Computed values

| formula | space group | case | functional | remark | result |
|---|---|---|---|---|---|
| hydroxylated monoclinic HfO2(-111), with 2.3 terminal OH and 2.3 bridging OH per nm² | - | C atom (bonded to 3 H and F) of intact adsorbed CH3F, coverage 0.76 per nm² | r2SCAN ΔSCF on r2SCAN+rVV10 geometries | its lab check passed, but had no case like this; less sure, as electrons probably drifted into a level that the hole pulls down | core-level C 1s binding energy (from the vacuum level of the adsorbate-free surface, calibrated to one measured line) 292.52 eV |
| non-crystalline In–Ga–Zn oxide with [In]:[Ga]:[Zn] = 10:1:1 | - | O atom (bonded to 2 In and 1 Ga; 2.85 Å from the defect) at an O vacancy with one H 3.3 Å away (charge -1; as H on metal; the missing O was bonded to 2 Ga and 1 Zn; the metals nearest to the vacant site are Ga at 1.6 Å, In at 2.0 Å, Ga at 2.2 Å, Zn at 3.3 Å and In at 3.7 Å) | HSE06 on r2SCAN geometries | such values missed their lab check; a learned potential made the glass; it may ionize in a larger cell; metals trap two of the electrons, and in HSE06 such forms are almost never as stable as charge +1; includes a lasting rearrangement of the glass | quadrupole coupling C_Q of ¹⁷O 6.04 MHz |
| excess Mn atom dissolved in methylated organosilicate (SiCOH), one –CH3 per Si | - | midgap Fermi level | HSE06 on r2SCAN geometries | not checked against measurements; the glass is a bond-switching model; a higher charge may be more stable; no lower charge was tried | most stable charge state 1 e |
| non-crystalline In–Ga–Zn oxide with [In]:[Ga]:[Zn] = 1:4:1 | - | Ga atom (bonded to 4 O; 2.61 Å from the defect) at an O vacancy (charge +2; the missing O was bonded to 2 Ga and 1 Zn; nearest metals Zn at 2.0 Å, Ga at 2.3 Å, Ga at 2.6 Å, In at 3.0 Å and Ga at 3.7 Å) | DFT-r2SCAN | not checked against measurements; a learned potential made the glass; includes a lasting rearrangement of the glass; without the cell's charged background, about 0.2 eV higher per unit of positive charge; with the core hole its sign may differ | initial-state Ga 1s binding-energy shift (relative to its element's mean in the defect-free film) 0.30 eV; initial-state Ga 1s binding-energy shift (relative to the same atom without the defect) 0.20 eV |
| amorphous Ga-Zn oxide (Ga:Zn = 2:1) | - | O atom (neighbours Ga at 1.81 Å (which has 4 O), Zn at 1.90 Å (4 O), Zn at 1.90 Å (4 O); 3.13 Å from the defect) at an O vacancy (charge +2; the missing O was bonded to 2 Ga and 2 Zn; nearest metals Ga at 2.1 Å, Zn at 2.2 Å, Ga at 2.4 Å, Ga at 3.5 Å and Zn at 3.5 Å) | HSE06 on r2SCAN geometries | such values missed their lab check; a learned potential made the glass; includes a lasting rearrangement of the glass | quadrupole coupling C_Q of ¹⁷O 4.15 MHz; field-gradient asymmetry η 0.51 |
| clean W(100) | - | recoil ejection of W from the surface, kick 25° from the outward normal at a random open azimuth to the outermost W, which has 9 W–W bonds to the surface, 0.80 nm² cell at 0 K | PBEsol on r2SCAN geometries | the same calculation in r2SCAN missed its lab check on differences between elements' cohesive energies; the free atom's calculated spin isn't the real one's | frozen-atom removal energy (to take neutral W far away with every atom frozen) 9.19 eV |
| α-cristobalite SiO₂(101) with a single-silanol density of 4.9 nm⁻² | - | band of the bend of OH bonded to Hf and Si (mixed with the Si-O stretch of OH bonded to Si; bend of OH bonded to Si; the higher in wavenumber of 2 such; 2 modes per cell) at the reacting site before the step Hf-O-H* + SiCl4 → Hf-O-SiCl3* + HCl (earlier: HfCl4 binds at O-H and loses Cl as HCl, then H2O replaces the grafted group's Cl with OH, releasing HCl (three times)), 1.6 nm² per periodic cell | rev-vdW-DF2 | such values missed their lab check in r2SCAN+rVV10 | harmonic wavenumber (intensity-weighted mean) 980 cm-1 |
| MFM capacitor at V = 0 (film: Pca21 Hf₀.₅Zr₀.₅O₂ (001), both electrodes: Mo (110)) | - | 8 cation planes thick, ordered alloy, bcc Mo strained to fit the film, abrupt single-domain model, polarization counted from cubic fluorite, with Zr in place of all the outermost cations at its top interface, polarized away from the top interface | r2SCAN+rVV10 | not checked against measurements | out-of-plane electric field in the film (negative if it opposes the polarization) -1.7 MV/cm |
| low-density amorphous InGaZnO₄ (5.24 g/cm³) | - | Ga atom (bonded to 4 O; 3.33 Å from the defect) at an O vacancy with one H 2.3 Å away (charge +1; as H on metal; the missing O was bonded to 1 In, 1 Ga and 1 Zn; the metals nearest to the vacant site are In at 2.1 Å, Zn at 2.4 Å, Ga at 3.3 Å, In at 3.5 Å and Zn at 3.7 Å) | HSE06 on r2SCAN geometries | such values missed their lab check; a learned potential made the glass; includes a lasting rearrangement of the glass | quadrupole coupling C_Q of ⁷¹Ga 15.2 MHz |
| O-vacancy defect in an a-In-Y-O film composition of In:Y = 5:1 (atomic) | - | - | DFT-HSE06 | a learned potential made the glass; probably too shallow; leaves out levels buried in the valence band; some of its traps are shallow in r2SCAN, and may ionise in a larger cell | standard deviation over sites of the filled Kohn-Sham defect level (charge 0) 0.28 eV |
| pristine β-Si₃N₄(0001) | - | band of the rock of CH3 bonded to C (mixed with the rock of CH2 bonded to C and N; the 3rd highest in wavenumber of 3 such; one mode per cell) at the reacting site after the step Hf(NEtMe)4 → Hf(NEtMe)3* + NEtMe*, 1.5 nm² per periodic cell | DFT-PBEsol | such values missed their lab check in r2SCAN+rVV10; the product may have lower forms | harmonic wavenumber 761 cm-1 |
| O on N's site with added H near the interface of Al2O3 on Al0.25Ga0.75N(0001) | - | 3.6 Å deep in Al₀.₂₅Ga₀.₇₅N, interface 1, Ga-face (0001) Al₀.₂₅Ga₀.₇₅N/Al₂O₃ | DFT-HSE06 | one site in one model; not checked against measurements | passivation reaction energy (negative if exothermic) exchanging atoms with H2 molecules (Fermi level at mid-gap of Al0.25Ga0.75N) 1.30 eV |
| OH-terminated α-Al₂O₃(0001) with a bridging-OH coverage of 15.3 per nm² | - | reaction Co(CO)3(NO) → Co(CO)2(NO)* + CO (neutral ligand's displacement), in-plane supercell area 1.37 nm² | transition-state theory on rev-vdW-DF2//r2SCAN+rVV10 | not checked against measurements | log10 of the rate of crossing the barrier in s⁻¹ (from the gas at 1 Torr, per free site, 100 °C) -11.9; log10 of the rate of crossing the barrier in s⁻¹ (from the gas at 1 Torr, per free site, 200 °C) -9.0; log10 of the rate of crossing the barrier in s⁻¹ (from the gas at 1 Torr, per free site, 300 °C) -7.1; log10 of the rate of crossing the barrier in s⁻¹ (from the gas at 1 Torr, per free site, 400 °C) -5.7; log10 of the rate constant of crossing the barrier in s⁻¹ (from the adsorbed state, 100 °C) -4.2; log10 of the rate constant of crossing the barrier in s⁻¹ (from the adsorbed state, 200 °C) -0.5 |
| a-Zn₂SiO₄ | - | reaction Zn-O + HF → Zn-F + H-O of one molecule with one Zn-O bond, average of 3 typical bonds | rev-vdW-DF2 on r2SCAN+rVV10 geometries | the same calculation in r2SCAN+rVV10 missed its lab check on reaction energies; a learned potential made the glass; the search is unsure in glasses with a metal; many such bonds gave no path; at some sites the attacked bond doesn't fully break | reaction energy (from the free gas and the empty glass, negative if favourable) 0.74 eV |
| amorphous Ga-Zn oxide (Ga:Zn = 1:1) | - | O atom (bonded to 1 Ga and 3 Zn; 3.34 Å from the defect) (the higher in coupling of 2 such) at interstitial H (charge -1; as a hydroxyl; nearest metals Zn at 2.4 Å, Ga at 2.4 Å, Zn at 2.4 Å, Zn at 2.6 Å and Ga at 3.2 Å) | LAK on r2SCAN geometries | such values missed their lab check; a learned potential made the glass; metals trap two of the electrons; includes a lasting rearrangement of the glass; the sign means little, as η is near 1 | quadrupole coupling C_Q of ¹⁷O -1.87 MHz |
| amorphous indium-gallium oxide (2:1 In:Ga) | - | In atom (neighbours O at 1.99, 2.20, 2.21 and 2.59 Å; H at 2.07 Å; nearest metal Ga at 3.02 Å; 1.75 Å from the defect) with the most spin in its sphere at an O vacancy holding one H (charge 0; as H on metal; the missing O was bonded to 2 In and 2 Ga; nearest metals In at 1.8 Å, Ga at 2.1 Å, In at 2.5 Å, Ga at 2.9 Å and In at 3.0 Å) | DFT-r2SCAN | a learned potential made the glass; it may ionize in a larger cell; this form is never the stable one in HSE06 | net s spin on the atom (in its PAW sphere) 0.100 electrons; net p spin on the atom (in its PAW sphere) 0.069 electrons; net d spin on the atom (in its PAW sphere) 0.008 electrons |
| Ru(0001) surface with a (2×2) overlayer of O in hcp hollows at 0.25 ML coverage | - | gain peak (mostly the antisymmetric deformation of CH3 bonded to N; the lower in wavenumber of 2 such) in the infrared difference spectrum (after less before, reacting groups only, field normal to the surface, 20 cm-1 line width) of the step Ti(NMe2)4 → Ti(NMe2)3* + NMe2*, 1.0 nm² per periodic cell | r2SCAN+rVV10 | such values missed their lab check in r2SCAN+rVV10; the product may have lower forms | harmonic wavenumber 1472 cm-1 |
| IrO₂ | P4₂/mnm | Taᵢ | optB86b-vdW on r2SCAN geometries | not checked against measurements | solution energy (against bulk Ta) 0.20 eV |
| amorphous indium-gallium oxide (1:2 In:Ga) | - | Ga atom (neighbours O at 1.87, 1.92, 2.13 and 2.18 Å; H at 1.55 Å; nearest metal Ga at 2.87 Å; 1.55 Å from the defect) at an O vacancy holding one H (charge +1; as H on metal; the missing O was bonded to 2 In and 1 Ga; nearest metals Ga at 1.9 Å, In at 2.7 Å, Ga at 3.0 Å, Ga at 3.2 Å and In at 3.2 Å) | HSE06 on r2SCAN geometries | such values missed their lab check; a learned potential made the glass | quadrupole coupling C_Q of ⁷¹Ga -40.7 MHz; field-gradient asymmetry η 0.47 |
| AlH adsorbed on the Al/Cu-terminated (001) surface of η2-CuAl, indexed with b < c < a | - | - | r2SCAN+rVV10//rev-vdW-DF2 | the same calculation in rev-vdW-DF2 missed its lab check | formation energy (against Al(s) and H2(g)) -0.11 eV |
| a bilayer of MoSSe (S-Mo-Se from the bottom) on MoSSe (Se-Mo-S from the bottom) in AbA BcB stacking | - | under a vertical pressure of 1 GPa, sites lettered from the bottom, anions in capitals | rev-vdW-DF2 | not checked against measurements; sensitive to the choice of valence shells | interlayer spacing between the facing atomic planes 2.867 Å |
| C on Si's site near the interface of nitrided SiO2 on the polar faces of 4H-SiC | - | 3.9 Å into the 4H-SiC from interface 2, the C face, (000-1), of 4H-SiC against nitrided SiO2, at a site bonded to 4 C | DFT-r2SCAN | one site in one model; one charge is only metastable; the same calculation in HSE06 missed its lab check | transition level above valence band of 4H-SiC (+1/0) -0.44 eV; transition level above valence band of 4H-SiC (0/-1) 3.10 eV; transition level above valence band of 4H-SiC (0/-2) 2.87 eV; transition level above valence band of 4H-SiC (-1/-2) 2.65 eV |
| amorphous Ga₂O₃ | - | Ga atom (bonded to 4 O; 3.96 Å from the defect) at an O vacancy (charge +2; the missing O was bonded to 3 Ga; nearest metals Ga at 1.7 Å, Ga at 2.1 Å, Ga at 2.8 Å, Ga at 3.1 Å and Ga at 3.6 Å) | DFT-r2SCAN | such values missed their lab check; a learned potential made the glass; includes a lasting rearrangement of the glass | quadrupole coupling C_Q of ⁷¹Ga 15.5 MHz; field-gradient asymmetry η 0.51 |
| gaseous TeO(OH) | - | name: hydroxooxotellurium | binary-encounter-Bethe (BEB) theory on G0W0 levels//ωB97X-D3(BJ) | not checked against measurements | total electron-impact ionization cross section at 10 eV 0.113 Å²; total electron-impact ionization cross section at 12 eV 0.415 Å²; total electron-impact ionization cross section at 15 eV 1.37 Å²; total electron-impact ionization cross section at 20 eV 3.11 Å²; total electron-impact ionization cross section at 30 eV 5.58 Å²; total electron-impact ionization cross section at 50 eV 7.69 Å² |